Simulation summary

With RPA@r2SCAN, we obtain for tetragonal SnCo₂Mn₂Ti₂Ge (P4̄m2, no. 115) a mixing energy relative to TiMnCoGe and TiMnCoSn in the F4̄3m structure of 24.91 meV/atom.